We ran HSE06 on Ba3Sc4O9 in R-3 and found that its electronic permittivity is 4.04, its refractive index is 2.01, its birefringence is 0.042, its reflectance below the gap is 0.113 and its electronic polarisability is 27.7 Å³ per formula unit. When Zn2Sc2O5 in R3m is calculated with r2SCAN, the electronic permittivity is 4.10, the ionic permittivity is 11.7, the refractive index is 2.02, the birefringence is 0.047, the reflectance below the gap is 0.115 and the electronic polarisability is 13.3 Å³ per formula unit.